DFT results

Gd_{Al} in sapphire (Al2O3) (charge-neutral) was studied in GGA-PBEsol, where its distance from Gd to O (the 3 nearest O) equals 2.07 Å, its stretching force constant between Gd and O (the 3 nearest O) equals 15.9 eV/Å², its distance from Gd to O (the 4th to 6th nearest O) equals 2.34 Å and its stretching force constant between Gd and O (the 4th to 6th nearest O) equals 3.0 eV/Å².